Calculated properties

formula  space group  system  lab value  functional  result
As₇Ge₄InRb₂  Cm  -  -  r2SCAN meta-GGA  density 4.54 g cm⁻³; ΔE vs. competing phases 38 meV/atom; E_coh 3.09 eV/atom; density of states at the Fermi energy 0.08 per eV per atom
Co₁₀Ge₃O₁₆  R-3m  -  -  r²SCAN+U  density 5.94 g cm⁻³; ΔE vs. competing phases -8 meV/atom
C₃Cr₂Hf₂  C2/m  -  -  r2SCAN meta-GGA  density 10.00 g cm⁻³; ΔE vs. competing phases 56 meV/atom; E_coh 6.64 eV/atom; density of states at the Fermi energy 0.35 per eV per atom
AsS₂Te  P1  -  -  vdW-DF-cx  density 4.09 g cm⁻³; ΔE vs. competing phases 87 meV/atom
CsCu₂Se₄V  Ama2  -  -  r²SCAN+rVV10  density 5.03 g cm⁻³; ΔE vs. competing phases -25 meV/atom; E_coh 3.95 eV/atom
RuZnB  Fddd  -  -  r²SCAN+rVV10  density 8.10 g cm⁻³; ΔE vs. competing phases 163 meV/atom; E_coh 5.01 eV/atom; density of states at the Fermi energy 0.25 per eV per atom
FeKMo₂O₈  P-3m1  -  FeKMo2O8 (P-3c1): density 3.48 g/cm³ (X-ray density)  r²SCAN+U  density 3.48 g cm⁻³; ΔE vs. competing phases -7 meV/atom
HfS₄Sc₂  Cmmm  -  -  r2SCAN meta-GGA  density 4.77 g cm⁻³; ΔE vs. competing phases 10 meV/atom; E_coh 5.80 eV/atom; density of states at the Fermi energy 0.41 per eV per atom
Ho₃O₆Sc  Ia-3  ISPIN = 1  -  r2SCAN meta-GGA  density 7.59 g cm⁻³
ZnO (zinc oxide)  -  -  density 5.606 g/cm³ (zincite), cohesive energy 174 kcal/mol  r2SCAN meta-GGA  density 5.70 g cm⁻³; E_coh 3.77 eV/atom
Cu₂HfSn  Fm-3m  -  -  r2SCAN meta-GGA  density 10.89 g cm⁻³; ΔE vs. competing phases 146 meV/atom; E_coh 4.43 eV/atom; density of states at the Fermi energy 0.35 per eV per atom
AgInMg₂S₄  Pmn2₁  -  -  r2SCAN meta-GGA  density 3.51 g cm⁻³; ΔE vs. competing phases 14 meV/atom; E_coh 3.68 eV/atom
NbFeB  P-62m  -  -  r2SCAN meta-GGA  density 7.94 g cm⁻³; ΔE vs. competing phases 62 meV/atom; E_coh 6.27 eV/atom; density of states at the Fermi energy 0.40 per eV per atom
Sr3GaAlP4  C2  -  -  r²SCAN+rVV10  density 3.62 g cm⁻³; ΔE vs. competing phases 0 meV/atom; E_coh 4.11 eV/atom
Cu16Cd7ZnO32  I-4  -  -  r²SCAN+U  density 6.71 g cm⁻³; ΔE vs. competing phases 17 meV/atom
FeNaO₆Te₂  Pbca  -  -  r²SCAN+U  density 5.14 g cm⁻³; ΔE vs. competing phases -9 meV/atom
RbLi6TaO6  R-3m  -  -  r²SCAN+rVV10  density 4.77 g cm⁻³; ΔE vs. competing phases -32 meV/atom; E_coh 4.98 eV/atom
Sr4Ag3Cd  Pmm2  -  -  r2SCAN meta-GGA  density 5.00 g cm⁻³; ΔE vs. competing phases 6 meV/atom; E_coh 2.40 eV/atom; density of states at the Fermi energy 0.57 per eV per atom
BaHgPb  C2/m  -  -  r²SCAN+rVV10  density 9.30 g cm⁻³; ΔE vs. competing phases -11 meV/atom; E_coh 2.68 eV/atom; density of states at the Fermi energy 0.16 per eV per atom
GaO (gallium monoxide)  Imm2  -  -  r2SCAN meta-GGA  density 4.64 g cm⁻³; ΔE vs. competing phases 37 meV/atom; E_coh 4.54 eV/atom
SrAl2Te4  I422  -  -  r2SCAN meta-GGA  density 4.56 g cm⁻³; ΔE vs. competing phases 13 meV/atom; E_coh 3.58 eV/atom
RhSi  P21/c  -  RhSi (cubic, P213): density 8.513 g/cm³  r2SCAN meta-GGA  density 8.24 g cm⁻³; ΔE vs. competing phases 25 meV/atom; E_coh 5.86 eV/atom; density of states at the Fermi energy 0.07 per eV per atom
hexagonal WC  P-6m2  -  density 15.6 g/cm³ (ceramic, hot-pressed)  DFT (PBEsol)  density 15.81 g cm⁻³; ΔE vs. competing phases -168 meV/atom; density of states at the Fermi energy 0.15 per eV per atom
Al₁₅As₁₆S₄₈Y  Cm  -  -  optB86b-vdW  density 3.09 g cm⁻³; ΔE vs. competing phases 53 meV/atom
klockmannite copper(II) selenide  -  -  density 6.122 g/cm³ (klockmannite, 298 K, X-ray density), cohesive energy 603 kJ/mol (heats of formation)  r2SCAN meta-GGA  density 5.96 g cm⁻³; ΔE vs. competing phases 22 meV/atom; E_coh 3.40 eV/atom; density of states at the Fermi energy 0.29 per eV per atom
HfN₄Ti₃  Cmmm  -  -  r2SCAN meta-GGA  density 7.80 g cm⁻³; ΔE vs. competing phases 31 meV/atom; E_coh 6.86 eV/atom; density of states at the Fermi energy 0.41 per eV per atom
CuInS₄Si  I-4  -  -  r2SCAN meta-GGA  density 3.64 g cm⁻³; ΔE vs. competing phases -7 meV/atom; E_coh 3.95 eV/atom
Zr₃N₄ (zirconium(IV) nitride)  Pnma  -  Zr3N4 (phase not stated): density 5.9 g/cm³  r²SCAN+rVV10  density 6.34 g cm⁻³; ΔE vs. competing phases -37 meV/atom; E_coh 7.18 eV/atom
monoclinic arsenic triselenide  -  -  density 4.85 g/cm³ (monoclinic, single crystal, 293 K)  r²SCAN+D4  density 4.83 g cm⁻³; ΔE vs. competing phases -32 meV/atom
O₇Pb₃Ti₂  I4/mmm  -  -  r²SCAN+rVV10  density 8.72 g cm⁻³; ΔE vs. competing phases 56 meV/atom; E_coh 5.58 eV/atom
rhombohedral aluminum carbide  R-3m  -  density 2.95 g/cm³ (D71)  r2SCAN meta-GGA  density 2.99 g cm⁻³; ΔE vs. competing phases -224 meV/atom; E_coh 5.54 eV/atom
orthorhombic barium orthosilicate  -  -  density 5.4 g/cm³  r²SCAN+rVV10  density 5.53 g cm⁻³; ΔE vs. competing phases -83 meV/atom; E_coh 6.28 eV/atom